Simulation summary

Cs$_3$AgAuCl$_2$Br$_3$ (I4mm) was studied in rMS-RPBEl (remark: doubtful: the cell and its end members may not have kept one structure), where its energy of mixing from Cs3Ag2Cl2Br3 and Cs3Au2Cl2Br3 in the I4/mmm structure equals 1.560 meV/atom.